| Compound | Space group | Functional | Cohesive energy with SOC [eV/atom] | lab value |
|---|---|---|---|---|
| HfTi2O6 | C2/m | r2SCAN meta-GGA | 7.02 | - |
| tetragonal Y2Hf2O5S2 | I4/mmm | r2SCAN meta-GGA | 7.05 | - |
| Hf3SiO8 | I-42m | r2SCAN meta-GGA | 7.35 | - |
| orthorhombic Na2PtO2 | Immm | r2SCAN meta-GGA | 3.84 | - |
| langasite-type Ca3Al3TaSi2O14 | - | r2SCAN meta-GGA | 6.50 | - |
| LuWO4Cl | P-1 | r2SCAN meta-GGA | 6.28 | - |
| triclinic ZnTaO3F | P-1 | r2SCAN meta-GGA | 5.77 | - |
| orthorhombic CuPtO2 | Pmna | r2SCAN meta-GGA | 4.35 | - |
| HfZrO4 | P4/nbm | r2SCAN meta-GGA | 7.55 | - |
| rhombohedral CaPt(BO3)2 | R-3 | r2SCAN meta-GGA | 5.91 | - |
| orthorhombic Y2HfO5 | Cmcm | r2SCAN meta-GGA | 7.37 | - |
| spinel Hf3N4 | - | r2SCAN meta-GGA | 7.17 | - |
| rhombohedral LiOsF6 | R-3 | r2SCAN meta-GGA | 4.20 | - |
| orthorhombic Ta2O5 | Pbam | r2SCAN meta-GGA | 7.15 | Ta2O5 (phase not stated): cohesive energy = 7.16 eV per atom (atomization enthalpy at 298 K, from measured heats, thermochemical cycle) |
| orthorhombic LaPtO3 | Pbcm | r2SCAN meta-GGA | 5.70 | - |